Computed values

According to r2SCAN, cubic HfIrGa (space group F-43m, cubic) has a formation energy of -0.72 eV/atom. According to MACE-MPA-0 (machine-learned potential), Sr2AlNbO6 (space group I4/m) has a formation energy of -3.11 eV/atom. At the LDA level, orthorhombic HfNi5 (space group Cmmm, orthorhombic) (remark: doubtful: it includes the strain energy of another functional's geometry) shows a formation energy of -0.33 eV/atom. At the HSE06 level, cubic Mg6ZnSi (space group Pm-3, cubic) shows a formation energy of 0.03 eV/atom. According to PBEsol, monoclinic ZnCd2Al3Bi3Se3 (space group Cm, monoclinic) (remark: doubtful: two programs disagree under PBEsol) has a formation energy of -0.25 eV/atom. According to r2SCAN, tetragonal ordered Mg0.5Cd0.25Zn0.25Te (space group P-42m, tetragonal) has a formation energy of -0.80 eV/atom. According to HSE06, orthorhombic ordered Sn0.5Si0.125Ge0.375 (space group Pmm2, orthorhombic) has a formation energy of 0.11 eV/atom. According to LDA, hexagonal Zr4CdSiC2 (space group P-6m2, hexagonal) (remark: doubtful: it includes the strain energy of another functional's geometry) has a formation energy of -0.74 eV/atom.